First-principles data

tetragonal F4FeLi (I4_1md, tetragonal)
functional: HSE06 hybrid DFT
largest atomic magnetic moment: 4.06 μB
J_s: 0.00 T
energy of the lowest non-ferromagnetic order relative to the ferromagnetic state: -41 meV per magnetic atom

CuSnF6 (P-1)
functional: DFT (PBE)
calculated E_g (direct): 0.41 eV

MoSe3 (Amm2)
functional: r²SCAN+D4
E_form: -0.15 eV atom⁻¹

tetragonal CdHSbSr (P4/nmm, tetragonal)
functional: DD-r²SCANH with spin-orbit coupling
calculated bandgap: 1.03 eV

rhombohedral Li3N5W3 (R3m, rhombohedral)
functional: r2SCAN meta-GGA
atomic volume: 9.3 A^3/atom

trigonal palladium(II) metaarsenate (PdAs2O6) (P-31m, trigonal)
functional: HSE06 hybrid DFT
calculated bandgap: 3.50 eV

rhombohedral As3B6Be (R-3, rhombohedral)
functional: HSE06 hybrid DFT
calculated bandgap: 1.11 eV

LiCuO (Cmme)
functional: r2SCAN meta-GGA
net magnetic moment μ: 0.00 Bohr magnetons per atom

trigonal Cl6Li2Tc (P-31c, trigonal)
functional: r2SCAN meta-GGA
largest atomic magnetic moment: 2.05 μB
J_s: 0.00 T
energy of the lowest non-ferromagnetic order relative to the ferromagnetic state: -7.3 meV per magnetic atom

tetragonal LiTe2Tm (I-42d, tetragonal)
functional: r²SCAN+rVV10
E_form: -1.25 eV atom⁻¹

NbMnGa (P-62m)
functional: r2SCAN meta-GGA
largest atomic magnetic moment: 3.42 μB
J_s: 0.67 T
modulus of the electron spin polarization P(E_F): 30 %
energy of the lowest non-ferromagnetic order relative to the ferromagnetic state: 54 meV per magnetic atom

monoclinic Ag2Fe2S5Zn (Cc, monoclinic)
functional: r2SCAN meta-GGA
E_form: -0.52 eV atom⁻¹

tetragonal CuDyGe2Pt (I-4m2, tetragonal)
functional: DFT (PBE)
ρ: 10.51 g/cm³
signed distance to the hull of all other phases (positive above): 25 meV per atom
DOS at the Fermi level: 0.35 per eV per atom

rhombohedral trifluoroarsine (AsF3) (R3m, rhombohedral)
functional: rev-vdW-DF2
atomic volume: 17.4 A^3/atom

orthorhombic sodium metaniobate (NaNbO3) (Pmc2_1, orthorhombic)
functional: DFT (PBE)
ρ: 4.41 g/cm³
signed distance to the hull of all other phases (positive above): 14 meV per atom
cohesive energy: 5.99 eV atom⁻¹
measured: NaNbO3 (orthorhombic, Pbcm): density = 4.55 g/cm³

tetragonal B4Co4La (P4_2/n, tetragonal)
functional: r2SCAN meta-GGA
atomic volume: 10.5 A^3/atom